transition-state theory on optB88-vdW//r2SCAN+rVV10 (no better than guessing on published processes) predicts that the initial uptake of (cyclopentadienyl)tris(dimethylamido)hafnium with no inhibitor on TiN(111) having a complete layer of O at the next N positions with H on one O in three, as against amorphous SiO2 with 4.1 OH/nm² (precursor at 10 Pa) (remark: r2SCAN+rVV10 missed its lab check on sticking probabilities; first steps on ideal surfaces, not a film's selectivity; one patch of a glass that a learned potential made; the slab has a lower form; this approach missed its lab check on selectivity; uptake on oxidised TiN may be too high) has a log₁₀ of the uptake-rate ratio of oxidized TiN to SiO2 at 150 °C of 0.0, a log₁₀ of the uptake-rate ratio of oxidized TiN to SiO2 at 250 °C of 0.0 and a log₁₀ of the uptake-rate ratio of oxidized TiN to SiO2 at 350 °C of 0.0.